formula	space group	system	theory	remark	γ_surf [J m⁻²]
PdPtS2	P2/m, monoclinic	(100) slab, 15.3 Å film	PBEsol	doubtful: it includes the strain energy of another functional's geometry	0.70
O4TaY	P2_1, monoclinic	(001) slab, 10.8 Å film	PBE	-	1.67
NaNbO2	P6_3/mmc, hexagonal	(11-20) slab, 7.4 Å film	SevenNet-0 (machine-learned potential)	-	1.46
Mo2Si6W	Immm, orthorhombic	(001) slab, 14.4 Å film	PBEsol	-	2.94